Cs2Cd3Nb2S9 (P1)
functional: r²SCAN
calculated minimum direct band gap: 1.25 eV

monoclinic ReCl5 (rhenium pentachloride) (C2/c, No. 15)
functional: r²SCAN+rVV10
calculated minimum direct band gap: 0.37 eV

triclinic In3Hf4Ta3O20 (P-1, No. 2)
functional: r²SCANh
calculated minimum direct band gap: 5.24 eV
calculated band gap including spin-orbit coupling: 5.22 eV
crystal density: 8.80 g/cm3
formation energy ΔEcp relative to the most competing phases: 16 meV per atom

orthorhombic CsInI2 (Amm2, No. 38)
functional: HSE06
calculated minimum direct band gap: 3.46 eV

orthorhombic Tl5Pd2F13 (Cmmm, No. 65)
functional: HSE06
calculated minimum direct band gap: 2.29 eV

monoclinic CsPbLuF6 (C2/c, No. 15)
functional: PBE
calculated minimum direct band gap: 5.28 eV

LiCa3Fe2N3 (Cccm)
functional: r²SCAN
calculated minimum direct band gap: 0.59 eV

orthorhombic PbBiOSF (Pnma, No. 62)
functional: HSE06
calculated minimum direct band gap: 1.94 eV